Computed values

*CHCHCHCHCH → *CHCHCCHCH + *H over Mo(110) was studied in harmonic transition-state theory on rev-vdW-DF2 (remark: this method missed its lab check on barriers), where its log10 of the forward rate constant in s⁻¹ (200 °C) equals 10.5, its log10 of the forward rate constant in s⁻¹ (300 °C) equals 11.0, its log10 of the forward rate constant in s⁻¹ (400 °C) equals 11.4 and its log10 of the backward rate constant in s⁻¹ (300 °C, per site at unit coverages) equals 5.6.
Within harmonic transition-state theory on optB88-vdW//rev-vdW-DF2, *BH<sub>2</sub>F → *BHF + *H over Ru(0001) (remark: the same calculation in rev-vdW-DF2 missed its lab check on barriers; a bond is so stretched that an adsorbate may be little more than its pieces; a reactant or product has no intact minimum) is found to have a log10 of the forward rate constant in s⁻¹ (200 °C) of 12.3, a log10 of the forward rate constant in s⁻¹ (300 °C) of 12.5 and a log10 of the forward rate constant in s⁻¹ (400 °C) of 12.6.
the Langmuir–Hinshelwood reaction of Rh(acac)2 with atomic oxygen to give Rh(CH<sub>3</sub>C(O)CHC(CH<sub>2</sub>)O)(acac)* and OH* on the Rh(211) facet (acac: acetylacetonate) was studied in harmonic transition-state theory on rev-vdW-DF2 (remark: this method missed its lab check on barriers; the barrier may be too low, as DFT didn't follow the whole path), where its log10 of the forward rate constant in s⁻¹ (200 °C, per site at unit coverages) equals 0.9, its log10 of the forward rate constant in s⁻¹ (300 °C, per site at unit coverages) equals 2.8, its log10 of the forward rate constant in s⁻¹ (400 °C, per site at unit coverages) equals 4.2 and its log10 of the backward rate constant in s⁻¹ (300 °C, per site at unit coverages) equals -1.2.